r²SCAN gives a (010)-oriented surface of alpha-Ga4GeO8 (Ga4GeO8-terminated, with Ga4GeO8 beneath, from the bulk band edges) a CBM depth below vacuum of 4.2 eV.

r²SCAN predicts that the point defect V_Ta[0] in In2Pt9Ta (P4/mmm, tetragonal) (Ta-rich growth conditions) has an unrelaxed defect formation energy of 4.02 eV and a change in total magnetic moment of 0.0 μB.